First-principles data

At the DFT-HSE06 level, YNi4As2 (space group P4_2/mnm, #136) (remark: doubtful: it includes the strain energy of another functional's geometry) shows an enthalpy of formation of -0.69 eV per atom.

According to DFT-PBEsol, La2Y3Bi4Sb (space group Imm2, #44) has an enthalpy of formation of -1.03 eV per atom.

According to MACE-MPA-0 (machine-learned potential), WMo10 (space group C2/m) has an enthalpy of formation of 0.00 eV per atom.

At the r²SCAN+D3(BJ) level, a sheet of Cu2TiTe3 (space group P21/m) (1 layer) shows an enthalpy of formation of -0.36 eV per atom.

According to DFT-PBEsol, Ga2AlNAs2 (space group Cm) has an enthalpy of formation of -0.34 eV per atom.

At the MACE-MPA-0 (machine-learned potential) level, Ba2Mg2SiGe (space group Pmc2_1, #26) shows an enthalpy of formation of -0.42 eV per atom.

According to mBEEF, CaRhSb2 (space group R3m, #160) (remark: doubtful: it includes the strain energy of another functional's geometry) has an enthalpy of formation of -0.75 eV per atom.

At the DFT-PBEsol level, Na2CdSiSe4 (space group I-4, #82) shows an enthalpy of formation of -0.74 eV per atom.

At the SevenNet-l3i5 (machine-learned potential) level, MgYCo4 (space group F-43m, #216) shows an enthalpy of formation of -0.16 eV per atom.

At the r²SCAN+SOC level, BaAu2GaGe (space group P4/nmm, #129) shows an enthalpy of formation of -0.60 eV per atom.

At the DFT-HSE06 level, BaSb2O6 (space group P-31m, #162) shows an enthalpy of formation of -1.98 eV per atom.

According to DFT-HSE06, Si2C (space group P2/m) (remark: doubtful: it includes the strain energy of another functional's geometry) has an enthalpy of formation of 0.18 eV per atom.

At the DFT-r2SCAN level, CoNi2CuPt (space group C2, #5) shows an enthalpy of formation of -0.04 eV per atom.

According to DFT (LDA), Ca3VN3 (space group Cmcm, #63) (remark: doubtful: it includes the strain energy of another functional's geometry) has an enthalpy of formation of -1.58 eV per atom.

According to PET-OMat-S (machine-learned potential), Ba3SrSi6 (space group Amm2, #38) has an enthalpy of formation of -0.38 eV per atom.

At the r²SCAN+rVV10 level, Mg4LaIr2 (space group P42/mnm) (remark: doubtful: it includes the strain energy of another functional's geometry) shows an enthalpy of formation of -0.44 eV per atom.